| Crystal | Symmetry | System | Theory | Remark | Result |
|---|---|---|---|---|---|
| baddeleyite (zirconia) | - | Nb_Zr–Cl_O complex, charge +1, spin 1/2, on the O site with 3 Zr at a mean 2.09 Å, about C1 symmetry, nucleus: Cl with 1 Nb at 2.37 Å, 2 Zr at 2.45 to 2.62 Å and 3 O at 2.63 to 2.70 Å, part of the defect, 2.37 Å from the atom with the most spin | HSE06 | - | Voronoi atomic spin population ρ 0.023 electrons; N_s↑ − N_s↓ in the atom's PAW sphere -0.001 electrons; N_p↑ − N_p↓ in the atom's PAW sphere -0.003 electrons; d-projected spin magnetization within the atom's PAW sphere 0.006 electrons |
| gallium phosphide | - | H_i–Mg_Ga complex, charge -1, spin 1/2, about Cs symmetry, nucleus: Ga with 4 P at 2.32 to 2.37 Å, 7.76 Å from the atom with the most spin | HSE06 | this charge is never the stable one | Voronoi atomic spin population ρ 0.018 electrons; N_s↑ − N_s↓ in the atom's PAW sphere 0.008 electrons; N_p↑ − N_p↓ in the atom's PAW sphere 0.009 electrons |
| MgO | Fm-3m | Os on Mg's site, charge +2, spin 1, about D4h symmetry, nucleus: Os with 6 O at 1.98 to 2.05 Å, part of the defect and with the most spin | DD-PBE0 on HSE06 geometries | - | Voronoi atomic spin population ρ 1.515 electrons |
| 3C-silicon carbide | F-43m | Mn_Si center, 3C polytype, charge 0, spin 3/2, about Cs symmetry, nucleus: Si with 4 C at 1.85 to 1.89 Å, 3.13 Å from the atom with the most spin | PBEsol on HSE06 geometries | - | Voronoi atomic spin population ρ 0.027 electrons |
| alpha-alumina | - | Mo_i center, charge +2, spin 1, about S6 symmetry, nucleus: Mo with 6 O at 2.07 Å and 2 Al at 2.30 Å, part of the defect and with the most spin | DD-PBE0 on HSE06 geometries | - | Voronoi atomic spin population ρ 1.554 electrons |
| diamond cubic Si | Fd-3m | Au on Si's site next to interstitial Mn, charge -1, spin 5/2, about C3v symmetry, nucleus: Si with 3 Si at 2.33 to 2.39 Å, 1 Au at 2.43 Å and 1 Mn at 2.76 Å, 2.76 Å from the atom with the most spin, mean of 3 alike | PBEsol on HSE06 geometries | not a gapped ground state in this method; sensitive to the k-mesh | Voronoi atomic spin population ρ 0.072 electrons |
| β-Si3N4 | P63/m | B on Si's site next to Mg on Si's site, charge -2, spin 1/2, about Cs symmetry, nucleus: Si with 4 N at 1.73 to 1.77 Å, 3.19 Å from the atom with the most spin, mean of 2 alike | r2SCAN on HSE06 geometries | - | Voronoi atomic spin population ρ 0.000 electrons |
| polar orthorhombic hafnium oxide | Pca2_1 | Ti_Hf–Si_Hf complex, charge -3, spin 3/2, about C1 symmetry, nucleus: Si with 3 O at 1.67 to 1.70 Å, part of the defect, 3.24 Å from the atom with the most spin | DD-PBE0 on HSE06 geometries | a state with opposed spins is lower; the ground state is unsure; the electron may be partly the host's own | Voronoi atomic spin population ρ 0.603 electrons |
| HfSiO4 | I41/amd | La on Hf's site next to a vacancy of O, charge -2, spin 1/2, about Cs symmetry, nucleus: Hf with 7 O at 2.10 to 2.28 Å, with the most spin | HSE06 | - | Voronoi atomic spin population ρ 0.399 electrons; N_s↑ − N_s↓ in the atom's PAW sphere 0.007 electrons; N_p↑ − N_p↓ in the atom's PAW sphere 0.008 electrons; d-projected spin magnetization within the atom's PAW sphere 0.301 electrons |
| quartz (silica) | P3_221 | Li_i–Mg_Si complex, charge 0, spin 1/2, about C1 symmetry, nucleus: Si with 4 O at 1.60 to 1.63 Å, 3.73 Å from the atom with the most spin | r2SCAN on HSE06 geometries | - | Voronoi atomic spin population ρ 0.000 electrons |
| zinc oxide | - | Pd_Zn center, charge 0, spin 1, about Cs symmetry, nucleus: Pd with 4 O at 2.12 to 2.14 Å, part of the defect and with the most spin | HSE06 | - | Voronoi atomic spin population ρ 1.407 electrons; N_p↑ − N_p↓ in the atom's PAW sphere 0.015 electrons; d-projected spin magnetization within the atom's PAW sphere 1.294 electrons; f-projected spin magnetization within the atom's PAW sphere 0.001 electrons |
| h-BN | P63/mmc | C on B's site next to Si on B's site, at the measured lattice, charge +1, spin 1/2, about C1 symmetry, nucleus: Si with 3 N at 1.68 to 1.74 Å, part of the defect and with the most spin | DD-PBE0 on HSE06 geometries | - | Voronoi atomic spin population ρ 0.573 electrons |
| hexagonal lanthanum oxide | - | F_O–Al_La complex, charge 0, spin 1/2, on the O site with 6 La at a mean 2.73 Å, about C1 symmetry, nucleus: La with 7 O at 2.33 to 2.74 Å, 6.68 Å from the atom with the most spin | PBEsol on HSE06 geometries | the cell is far too small for this state | Voronoi atomic spin population ρ 0.007 electrons |
| C | Fd-3m | W on C's site, charge 0, spin 1, about Td symmetry, nucleus: W with 12 C at 1.86 to 2.59 Å, part of the defect and with the most spin | r2SCAN on HSE06 geometries | - | Voronoi atomic spin population ρ 1.309 electrons |
| rutile tin dioxide | P4_2/mnm | Al_Sn–Al_Sn complex, charge 0, spin 1, about C1 symmetry, nucleus: Sn with 6 O at 2.05 to 2.21 Å, 2.21 Å from the atom with the most spin | DD-PBE0 on HSE06 geometries | - | Voronoi atomic spin population ρ -0.007 electrons |
| gallium arsenide | - | Pt_Ga center, charge 0, spin 3/2, about Td symmetry, nucleus: Pt with 4 As at 2.44 Å, part of the defect and with the most spin | PBEsol on HSE06 geometries | the ground state is unsure | Voronoi atomic spin population ρ 0.809 electrons |
| gallium nitride | - | Sc_Ga–Li_Ga complex, charge -1, spin 1/2, about C1 symmetry, nucleus: Sc with 4 N at 1.99 to 2.11 Å, part of the defect, 4.65 Å from the atom with the most spin | HSE06 | - | Voronoi atomic spin population ρ 0.002 electrons; N_p↑ − N_p↓ in the atom's PAW sphere 0.001 electrons; d-projected spin magnetization within the atom's PAW sphere 0.001 electrons |
| germanium | - | P_Ge–Bi_Ge complex, at the measured lattice, charge +1, spin 1/2, about Cs symmetry, nucleus: Ge with 4 Ge at 2.44 to 2.45 Å, 5.95 Å from the atom with the most spin, mean of 2 alike | r2SCAN on HSE06 geometries | this charge is never the stable one | Voronoi atomic spin population ρ 0.011 electrons |
| bixbyite indium oxide | Ia-3 | N_O–N_O complex, charge +2, spin 1, about C2 symmetry, nucleus: In with 6 O at 2.12 to 2.23 Å, 4.83 Å from the atom with the most spin, mean of 2 alike | HSE06 | - | Voronoi atomic spin population ρ 0.001 electrons; N_p↑ − N_p↓ in the atom's PAW sphere 0.001 electrons |
| aluminum nitride | - | Y_Al–Sc_Al complex, charge -1, spin 1/2, about C1 symmetry, nucleus: Sc with 4 N at 2.04 to 2.11 Å, part of the defect and with the most spin | PBEsol on HSE06 geometries | - | Voronoi atomic spin population ρ 0.288 electrons |
| rutile titanium dioxide | P4_2/mnm | Co_Ti center, charge 0, spin 1/2, about C1 symmetry, nucleus: Co with 6 O at 1.85 to 1.91 Å, part of the defect and with the most spin | DD-PBE0 on HSE06 geometries | a lower, rearranged state exists | Voronoi atomic spin population ρ 0.880 electrons |
| indium phosphide | - | V_P–Mg_In complex, charge +1, spin 1/2, about C3v symmetry, nucleus: In with 3 P at 2.52 Å, with the most spin, mean of 3 alike | PBEsol on HSE06 geometries | this charge is never the stable one | Voronoi atomic spin population ρ 0.181 electrons |